Simulation summary

Compound & System & Method & Remark & Core-level N 1s binding-energy shift (relative to N bonded to 2 C and Zr in gaseous Zr(NEtMe)4, after adding the adsorbate-free surface's work function) [eV] & Initial-state part of the N 1s shift (relative to N bonded to 2 C and Zr in gaseous Zr(NEtMe)4, after adding the adsorbate-free surface's work function) [eV] & Final-state (screening) part of the N 1s shift (relative to N bonded to 2 C and Zr in gaseous Zr(NEtMe)4, after adding the adsorbate-free surface's work function) [eV] \\
\hline
Mo(110) surface with a 1/2 ML (2×1) oxygen overlayer in threefold sites & N atom (in C9H24N3Zr; bonded to 2 C and Zr; one of 2 alike) of reacted Zr(NEtMe)4 (split into C9H24N3Zr (on Mo and O) and C3H8N (on Mo)), adsorbed at an areal density of 0.55/nm² & r2SCAN ΔSCF on r2SCAN+rVV10 geometries & not checked against measurements; other products may be lower & -0.02 & 1.79 & -1.81 \\